Computed values

| formula | space group | system | theory | remark | result |
|---|---|---|---|---|---|
| wurtzite ZnO | P63mc | P on O's site, net spin 1 μB at charge +2 and 0 μB at charge +1 | DFT (r2SCAN) | one charge is never the lowest (negative U); the spin is unsure | mass-weighted structural difference ΔQ = (Σ mi ΔR_i²)^½ between charge states +2 and +1 5.88 amu^½ Å; maximum ionic displacement between the +2 and +1 charge states 0.38 angstrom |
| tetragonal SrTiO3 | I4/mcm, tetragonal | vacancy on the titanium sublattice, N↑ − N↓ equivalent to 1 μB at q = -1 and 0 μB at q = -2, higher-lying local minimum at q = -1 | HISS | one charge is never the lowest (negative U); depends on the cell's size; may include a distortion of the host itself | mass-weighted structural difference ΔQ = (Σ mi ΔR_i²)^½ between charge states -1 and -2 3.34 amu^½ Å; maximum ionic displacement between the -1 and -2 charge states 0.23 angstrom |
| hexagonal La2O3 | - | germanium dopant on a lanthanum site, N↑ − N↓ equivalent to 1 μB at q = 0 and 0 μB at q = -1, higher-lying local minimum at q = 0 | hybrid DFT (HSE06) | one charge is never the lowest (negative U) | mass-weighted structural difference ΔQ = (Σ mi ΔR_i²)^½ between charge states 0 and -1 2.97 amu^½ Å; maximum ionic displacement between the 0 and -1 charge states 0.29 angstrom |
| HfZrO4 | Pc, monoclinic | silicon dopant on a hafnium site, total spin moment of 1 μB in the -1 charge state and 0 μB in the -2 charge state | hybrid DFT (HSE06) | - | mass-weighted structural difference ΔQ = (Σ mi ΔR_i²)^½ between charge states -1 and -2 2.29 amu^½ Å; maximum ionic displacement between the -1 and -2 charge states 0.17 angstrom |
| monoclinic ZrO2 | P21/c | interstitial O, net spin 1 μB at charge -1 and 0 μB at charge -2 | HISS | one charge is never the lowest (negative U) | mass-weighted structural difference ΔQ = (Σ mi ΔR_i²)^½ between charge states -1 and -2 3.52 amu^½ Å; maximum ionic displacement between the -1 and -2 charge states 0.35 angstrom |
| zinc-blende ZnSe | F-43m | Se on Zn's site, net spin 1 μB at charge +1 and 0 μB at charge 0 | DFT (r2SCAN) | - | mass-weighted structural difference ΔQ = (Σ mi ΔR_i²)^½ between charge states +1 and 0 3.96 amu^½ Å; maximum ionic displacement between the +1 and 0 charge states 0.34 angstrom |
| AlN | - | technetium dopant on an aluminum site, total spin moment of 5 μB in the -1 charge state and 4 μB in the -2 charge state | DD-r2SCAN | - | mass-weighted structural difference ΔQ = (Σ mi ΔR_i²)^½ between charge states -1 and -2 3.06 amu^½ Å; maximum ionic displacement between the -1 and -2 charge states 0.28 angstrom |
| H interstitial near where Al2SiO5 meets the (0001) face of GaN | - | N-face (000-1) GaN against a-Al2SiO5, interface 2, 2.3 Å into the amorphous side, neighbours 2 O (charge +1) or 1 Al (charge -1) | hybrid DFT (HSE06) | one site in one model; a metastable level; the H stays a proton, with its electrons on the stack's own atoms; this method missed its lab check; includes rebonding | mass-weighted atomic displacement on charge capture or emission, ΔQ (0/-1) 10.1 amu^½ Å |
| GaAs | - | vacancy on the arsenic sublattice neighboring a sulfur dopant on an arsenic site, total spin moment of 0 μB in the +2 charge state and 1 μB in the +1 charge state | hybrid DFT (HSE06) | one charge is never the lowest (negative U); the pair isn't bound at some charges | mass-weighted structural difference ΔQ = (Σ mi ΔR_i²)^½ between charge states +2 and +1 8.86 amu^½ Å; maximum ionic displacement between the +2 and +1 charge states 0.79 angstrom |
| InP | - | platinum dopant on an indium site, total spin moment of 3 μB in the 0 charge state and 2 μB in the -1 charge state | DFT (r2SCAN) | the spin is unsure | mass-weighted structural difference ΔQ = (Σ mi ΔR_i²)^½ between charge states 0 and -1 3.11 amu^½ Å; maximum ionic displacement between the 0 and -1 charge states 0.13 angstrom |
| rutile GeO2 | P42/mnm | Hg on Ge's site, net spin 2 μB at charge 0 and 1 μB at charge -1 | DFT (r2SCAN) | - | mass-weighted structural difference ΔQ = (Σ mi ΔR_i²)^½ between charge states 0 and -1 0.95 amu^½ Å; maximum ionic displacement between the 0 and -1 charge states 0.09 angstrom |
| θ-Al2O3 | - | silicon dopant on an aluminum site, Al site in a shell of 4 O, mean radius 1.77 Å, charge states +1 and 0 with net moments of 0 μB and 1 μB respectively | DD-r2SCAN | one charge is never the lowest (negative U) | mass-weighted structural difference ΔQ = (Σ mi ΔR_i²)^½ between charge states +1 and 0 2.32 amu^½ Å; maximum ionic displacement between the +1 and 0 charge states 0.22 angstrom |
| beta-Ga2O3 | - | vacancy on the oxygen sublattice neighboring a carbon dopant on an oxygen site, on O bonded to 3 Ga at 1.91 Å on average and O bonded to 4 Ga at 2.01 Å on average, magnetization 1 μB per cell at charge +1 and 0 μB per cell at charge 0, not the lowest-energy form at charge 0 | HISS | one charge is never the lowest (negative U) | mass-weighted structural difference ΔQ = (Σ mi ΔR_i²)^½ between charge states +1 and 0 3.24 amu^½ Å; maximum ionic displacement between the +1 and 0 charge states 0.37 angstrom |
| anatase (TiO2) | - | zinc dopant on a titanium site, total spin moment of 2 μB in the +2 charge state and 1 μB in the +1 charge state | DFT (r2SCAN) | the same atoms are lower as another defect; one charge would lose its carrier to a band | mass-weighted structural difference ΔQ = (Σ mi ΔR_i²)^½ between charge states +2 and +1 1.88 amu^½ Å; maximum ionic displacement between the +2 and +1 charge states 0.13 angstrom |
| β-Si3N4 | - | oxygen at an interstitial site neighboring a phosphorus dopant on a silicon site, N↑ − N↓ equivalent to 1 μB at q = -2 and 0 μB at q = -3, higher-lying local minimum at q = -2 | DFT (r2SCAN) | it has rearranged away from the named sites; one charge is never the lowest (negative U) | mass-weighted structural difference ΔQ = (Σ mi ΔR_i²)^½ between charge states -2 and -3 1.76 amu^½ Å; maximum ionic displacement between the -2 and -3 charge states 0.28 angstrom |
| InGaZnO4 | P2/m, monoclinic | tungsten dopant on an indium site neighboring a tin dopant on an indium site, ordered cation sublattice, on the In site of 6 O neighbours (2.19 Å mean bond length) and the In site of 6 O neighbours (2.19 Å mean bond length), net spin 1 μB at +3, 2 μB at +2, in a metastable state at +3 | DFT (r2SCAN) | the pair isn't bound at some charges | mass-weighted structural difference ΔQ = (Σ mi ΔR_i²)^½ between charge states +3 and +2 2.03 amu^½ Å; maximum ionic displacement between the +3 and +2 charge states 0.13 angstrom |
| bixbyite Sc2O3 | - | magnesium dopant on a scandium site, Sc site in a shell of 6 O, mean radius 2.12 Å, charge states +1 and 0 with net moments of 2 μB and 1 μB respectively | hybrid DFT (HSE06) | the same atoms are lower as another defect | mass-weighted structural difference ΔQ = (Σ mi ΔR_i²)^½ between charge states +1 and 0 2.11 amu^½ Å; maximum ionic displacement between the +1 and 0 charge states 0.21 angstrom |
| monoclinic HfO2 | - | nitrogen at an interstitial site neighboring a titanium dopant on a hafnium site, N↑ − N↓ equivalent to 0 μB at q = +3 and 1 μB at q = +2, higher-lying local minimum at q = +2 | HISS | it has rearranged away from the named sites | mass-weighted structural difference ΔQ = (Σ mi ΔR_i²)^½ between charge states +3 and +2 1.89 amu^½ Å; maximum ionic displacement between the +3 and +2 charge states 0.13 angstrom |
| Si | - | substitutional bismuth neighboring substitutional bismuth, total spin moment of 1 μB in the +1 charge state and 0 μB in the 0 charge state | DD-r2SCAN | one charge is never the lowest (negative U); it has rearranged away from the named sites; the pair isn't bound at some charges | mass-weighted structural difference ΔQ = (Σ mi ΔR_i²)^½ between charge states +1 and 0 13.42 amu^½ Å; maximum ionic displacement between the +1 and 0 charge states 0.77 angstrom |
| GaP | - | iridium dopant on a gallium site, N↑ − N↓ equivalent to 0 μB at q = 0 and 1 μB at q = -1, higher-lying local minimum at q = -1 | DD-r2SCAN | the spin is unsure; a lower electronic state was found | mass-weighted structural difference ΔQ = (Σ mi ΔR_i²)^½ between charge states 0 and -1 3.22 amu^½ Å; maximum ionic displacement between the 0 and -1 charge states 0.14 angstrom |
| quartz (SiO2) | P3221, trigonal | tin dopant on a silicon site neighboring a germanium dopant on a silicon site, total spin moment of 1 μB in the -1 charge state and 0 μB in the -2 charge state | DFT (r2SCAN) | the same atoms are lower as another defect | mass-weighted structural difference ΔQ = (Σ mi ΔR_i²)^½ between charge states -1 and -2 3.48 amu^½ Å; maximum ionic displacement between the -1 and -2 charge states 0.34 angstrom |
| zinc-blende AlAs | F-43m | O on As's site, net spin 1 μB at charge 0 and 0 μB at charge -1 | hybrid DFT (HSE06) | - | mass-weighted structural difference ΔQ = (Σ mi ΔR_i²)^½ between charge states 0 and -1 6.87 amu^½ Å; maximum ionic displacement between the 0 and -1 charge states 0.71 angstrom |
| O interstitial near the interfaces of HfO2 on SiO2 on Si(110) | - | depth 0.4 Å in Si at interface 1 (top (110) Si face against SiO2), bonded to 2 Si in charge state 0 and to 2 Si in charge state -2 | hybrid DFT (HSE06) | one site in one model; one charge is only metastable; its depth differs with its charge; this method missed its lab check; includes rebonding | mass-weighted atomic displacement on charge capture or emission, ΔQ (0/-2) 20.6 amu^½ Å |
| hafnon (HfSiO4) | - | silicon antisite on the hafnium site, total spin moment of 1 μB in the -1 charge state and 0 μB in the -2 charge state | DD-r2SCAN | - | mass-weighted structural difference ΔQ = (Σ mi ΔR_i²)^½ between charge states -1 and -2 2.25 amu^½ Å; maximum ionic displacement between the -1 and -2 charge states 0.18 angstrom |
| rutile SnO2 | P42/mnm, tetragonal | nitrogen dopant on an oxygen site, N↑ − N↓ equivalent to 1 μB at q = +4 and 2 μB at q = +3, higher-lying local minimum at q = +3 | HISS | it has rearranged away from the named sites; the same atoms are lower as another defect; one charge is never the lowest (negative U) | mass-weighted structural difference ΔQ = (Σ mi ΔR_i²)^½ between charge states +4 and +3 3.43 amu^½ Å; maximum ionic displacement between the +4 and +3 charge states 0.20 angstrom |
| O interstitial near the SiO2/4H-SiC(1-100) interface | - | 1.8 Å deep in the 4H-SiC at interface 2, +2 charge state bonded to 1 C + 1 Si, -2 charge state bonded to 3 Si | hybrid DFT (HSE06) | one site in one model; one charge is only metastable; includes a wider rearrangement of the stack; the defect moves or rebonds away from this site; this method missed its lab check; includes rebonding | mass-weighted atomic displacement on charge capture or emission, ΔQ (0/-2) 12.4 amu^½ Å |
| O-site N near the a-SiO2/a-InGaZnO4 interface | - | 0.3 Å deep in the a-SiO2 layer measured from interface 1, bonded to 1 In, 1 Si and 1 Zn | hybrid DFT (HSE06) | one site in one model; includes a wider rearrangement of the stack; not converged with the cell's size; this method missed its lab check; includes rebonding | mass-weighted atomic displacement on charge capture or emission, ΔQ (+1/-1) 29.5 amu^½ Å |